DFT results

We ran r²SCAN+rVV10 on Cs4RbAu2Cl3 (P4/mmm, no. 123) and found that its formation energy is -1.5 eV per atom.

When SrLaAl4 (R-3m, no. 166) is calculated with GGA-PBEsol, the magnetic moment is 0.0 μB per atom.

We ran r²SCAN, of the electrons alone, at long wavelengths on YTiTaO6 (P21/c) and found that its refractive index is 2.261 and its birefringence is 0.133.

We ran r²SCAN on Y2ZrO5 (P21/c, no. 14) and found that its magnetic moment is 0.0 μB per atom.